DFT results

Si(110) surface with all other sites capped by H, band of the bend of SiH bonded to Ge and two Si (2 modes per cell) at the reacting site before the step Cl* + H* → HCl(g) (at two bonded surface atoms (Ge-Cl and Ge-H)), 1.3 nm² supercell; r2SCAN+rVV10; intensity-weighted centroid of the harmonic frequencies: 625 cm⁻¹; harmonic frequency with H replaced by D: 472 cm⁻¹